| Crystal | Symmetry | Case | Functional | Result |
|---|---|---|---|---|
| InAl5N6 (indium aluminum nitride) | P3m1 | neutral nitrogen monovacancy (site 1 of 6), 48-site supercell | GGA-PBEsol | average nearest-neighbor outward relaxation at the defect site -0.010 Å; maximum host-atom displacement 0.060 Å |
| RbCuO2 (rubidium copper oxide) | Cmcm | (100)-oriented surface, 7.3 Å thick layer | HSE | mean nearest-neighbor separation 2.034 Å; vertical distance between the film's topmost and bottommost nuclei 4.770 Å; closest atom–atom distance 1.809 Å |